DFT results

tetragonal InCuGeSe4 [I-4] | DFT-r2SCAN | bulk elastic modulus 41 GPa
Ag2HgSiSeS3 [Pmn21] | r2SCAN+rVV10 | bulk elastic modulus 59 GPa